First-principles data

With r²SCAN, we obtain for Ga4Ti2Ho (I4/mmm, tetragonal) a formation enthalpy of -0.61 eV per atom.
With r2SCAN+rVV10, we obtain for Pu2CrK2Se6 (C2/m, monoclinic) an on-site magnetic moment m_Cr of 3.00 μ_B and an on-site magnetic moment m_Pu of 4.53 μ_B.
With r²SCAN, we obtain for Cu3PtLa2Ge4 (P-4m2, tetragonal) an elastic stiffness constant C11 of 162 GPa, an elastic stiffness constant C12 of 68.3 GPa, an elastic stiffness constant C13 of 88.2 GPa, an elastic stiffness constant C33 of 161 GPa, an elastic stiffness constant C44 of 55.8 GPa and an elastic stiffness constant C66 of 41.2 GPa.
Calculations on Y3La4CaTe8 (R-3m, rhombohedral) with r2SCAN+rVV10 yield a reflectance at 450 nm of 14 %, a reflectance at 550 nm of 14 %, a reflectance at 633 nm of 29 % and a reflectance at 650 nm of 31 %.
Calculations on V3Mo(PO4)6 (P1) with r2SCAN+U yield a 2p-projected electron count per O site in the occupied bands of 4.9 and an oxygen 2p band centre (filled states only, valence band top at zero) of -4.17 eV.
With r²SCAN, we obtain for FeCoGe4 (I4/mcm) a formation enthalpy of 0.12 eV per atom.
With r2SCAN+rVV10, we obtain for C15H16N4O (P-1) a ΔE(VB1–VB2) of 0.02 eV.
Calculations on SnNb4C2Sb (P-6m2, hexagonal) with r²SCAN yield a (ρλ)_max (worst transport axis) of 20.8 ×10⁻¹⁶ Ω m².
With r²SCAN, we obtain for MgCuIn2 (P4mm) an average Bader volume of Mg of 7.1 Å3, an average Bader volume of Cu of 22.5 Å3 and an average Bader volume of In of 25.8 Å3.
With r²SCAN, we obtain for Ta2Co5ZnB2 (P4/mbm) a theoretical SOC-corrected band gap of 0.00 eV.
With r2SCAN+rVV10, we obtain for C3H4N4 (P-1) a 2p-projected electron count per C site in the occupied bands of 2.3, a carbon 2p band centre (filled states only, valence band top at zero) of -5.81 eV, a 1s-projected electron count per H site in the occupied bands of 0.6, a hydrogen 1s band centre (filled states only, valence band top at zero) of -6.94 eV, a 2p-projected electron count per N site in the occupied bands of 3.5 and a nitrogen 2p band centre (filled states only, valence band top at zero) of -4.53 eV.
With r2SCAN+U+rVV10 shifted to the HSE06 gap, we obtain for VTl2RbBr6 (R-3, rhombohedral) a theoretical excess of the optical onset over the energy gap of 0.15 eV, an E_onset (direct absorption, α = 10/μm) of 4.53 eV, a linear absorption coefficient (direct transitions, 589 nm) of 0.00 per μm and an ideal solar cell efficiency for a 0.5 μm thick absorber with direct absorption only of 8.2 %.
Calculations on MgCaBaSbAs (Cmc2_1, orthorhombic) with r2SCAN+rVV10 yield an EFG Vzz (Sb) of 6.90 ×10²¹ V/m², an asymmetry parameter of the electric field gradient at Sb of 0.97, a magnitude of the Sb quadrupole coupling constant of 90.6 MHz, a position of the highest-frequency peak in the antimony NQR spectrum of 24.1 MHz, an EFG Vzz (As) of 4.72 ×10²¹ V/m² and an asymmetry parameter of the electric field gradient at As of 0.31.
With r2SCAN+rVV10, we obtain for C36H34N4O4 (P-1, triclinic) a 2p-projected electron count per C site in the occupied bands of 2.7, a carbon 2p band centre (filled states only, valence band top at zero) of -5.98 eV, a 1s-projected electron count per H site in the occupied bands of 0.6, a hydrogen 1s band centre (filled states only, valence band top at zero) of -6.86 eV, a 2p-projected electron count per O site in the occupied bands of 4.3 and an oxygen 2p band centre (filled states only, valence band top at zero) of -5.60 eV.
With r²SCAN, we obtain for BiMg5Y6 (Immm, orthorhombic) a Re εr at 633 nm wavelength of -3.6 and a dielectric loss factor ε″ at 633 nm wavelength of 20.
With HSE06, we obtain for Ra4Nb3VO12 (Im-3m) a theoretical spin-resolved band gap (one channel) of 1.56 eV.